First-principles data

With r²SCAN, we obtain for the V_Be–B_Be center in wurtzite beryllium oxide (charge +1, C1 symmetry, local vibrational mode: the only one, mainly a stretch of O-B) (remark: its lab check passed, but had no case like this; may lie within the host's longitudinal optical band) a Δω_harm (¹¹B→¹⁰B at defect B) of 30.7 1/cm and a change in harmonic vibrational frequency on ¹⁸O labelling of one ¹⁶O lying 1.43 Å from the B of the defect of -10.2 1/cm.
Calculations on the reaction Ir(MeCp)(cod)* → Ir(cyclo[C(CH2)CHCHCHCH])(cod)* + H* on Ir(111) precovered with 0.6 (MeCp) per nm² (1.61 nm² cell, cod: 1,5-cyclooctadiene) with harmonic transition-state theory on rev-vdW-DF2 (remark: this method missed its lab check on clean surfaces' barriers; any barrier to entering the layer is left out; may be too fast, as any rise to the separated fragments isn't counted) yield a log10 of the reactive sticking coefficient at 300 °C, neglecting site blocking by the layer of -1.0.
Calculations on the cyclo[CH2CH2CH2CH2CH2] ring on Si-terminated MoSi2(112) (tetragonal phase) with rev-vdW-DF2 (remark: this method missed its lab check) yield an E_ads (negative if bound) of -0.43 eV and a formation energy ΔE_f with respect to gaseous CH4 and H2 of 3.03 eV.
With LAK on r2SCAN geometries, we obtain for 4H-SiC (P63mc) doped with boron to 3.0×10²¹ cm⁻³ (6.25% of the silicon sites) (periodic array of neutral dopants, site beside 4 C (hexagonal), at the undoped r2SCAN lattice, site symmetry 3m, no spin-orbit coupling) (remark: not checked against measurements; another form is close in energy, and other methods may prefer it) an E_VBM − E_F (pristine host, rigid bands, equal hole concentration) of 0.338 eV and a DOS(E_F) of the pristine host under equivalent rigid-band hole doping of 1.4e+22 per eV per cm³.